DFT results

amorphous InGaZnO4 of low density (5.53 g/cm³), O atom (bonded to 2 In and 1 Ga; 3.34 Å from the defect) at an O vacancy (charge 0; the missing O was bonded to 1 In and 2 Ga; nearest metals Ga at 1.6 Å, In at 1.7 Å, Ga at 2.5 Å, Zn at 3.0 Å and Ga at 3.5 Å)
functional: r²SCAN
remark: not checked against measurements; a learned potential made the glass; with the core hole its sign may differ
O 1s binding energy shift without final-state effects, relative to the O average in the defect-free film: -0.06 eV
initial-state O 1s core-level binding energy shift relative to the same atom in the defect-free structure: -0.11 eV